monoclinic HfO$_{2}$(001) slab confined between the (001) faces of two TaC electrodes, Ta atom (bonded to 5 C at 2.05 to 2.31 Å; in the electrode's outer plane) in a stack by PBEsol ΔSCF on r2SCAN geometries (remark: atoms' shifts narrowly missed their lab check; one small model of the interface) => Ta 4f BE shift vs. TaF$_{5}$(g) (solid from E$_{F}$, gas from E$_{vac}$) -11.81 eV, Ta 4f core-level shift relative to the mean binding energy inside the electrode -0.21 eV, initial-state Ta 4f binding-energy shift with respect to the average line position in the electrode interior -0.21 eV, final-state (screening) contribution to the Ta 4f binding-energy shift, referenced to the electrode-interior average 0.00 eV
metal-insulator-metal stack (amorphous HfO$_{2}$, TaN(001) electrodes), Ta atom (bonded to 6 N at 2.16 to 2.37 Å; 4.4 Å into the electrode from the electrode's outer plane) in a stack by r2SCAN ΔSCF (remark: atoms' shifts narrowly missed their lab check; one small model of the interface) => Ta 4f BE shift vs. TaF$_{5}$(g) (solid from E$_{F}$, gas from E$_{vac}$) -11.79 eV, Ta 4f core-level shift relative to the mean binding energy inside the electrode -0.03 eV
TiN(001)/a-Ta$_{2}$O$_{5}$/TiN(001) stack with 5.2 extra O atoms per nm², mean line of the regular Ta atoms 3 to 5.5 Å from the metal in the amorphous Ta2O5 in a stack by PBEsol ΔSCF on r2SCAN geometries (remark: one small model of the interface; the oxide's binding energies are probably too high) => Ta 4f BE shift vs. TaF$_{5}$(g) (solid from E$_{F}$, gas from E$_{vac}$) -9.89 eV
TaN(001)/a-Al$_{2}$O$_{3}$/TaN(001) stack with 4.8 extra O atoms per nm², Ta atom (bonded to 1 O at 1.85 Å and 5 N at 2.06 to 2.31 Å; in the electrode's outer plane) in a stack by LAK ΔSCF on r2SCAN geometries (remark: atoms' shifts narrowly missed their lab check; one small model of the interface; the stack has a lower, rebuilt form) => Ta 4f BE shift vs. TaF$_{5}$(g) (solid from E$_{F}$, gas from E$_{vac}$) -10.81 eV, Ta 4f core-level shift relative to the mean binding energy inside the electrode 0.83 eV